DFT results

When a wurtzite-phase Al0.67Sc0.33N (0001) layer between two grounded Ti-terminated TiN (111) contacts (8 cation planes thick, ordered alloy with zigzag chains of the rarer cation, rock-salt TiN strained to fit the film, single domain, with In in place of all the outermost cations at its top interface, polarized toward the top interface) is calculated with r2SCAN+rVV10 (remark: not checked against measurements; the electrode is strained by up to 5.6%; an interface reacted), the top-interface n-type SBH change from its stoichiometric value is -0.62 eV.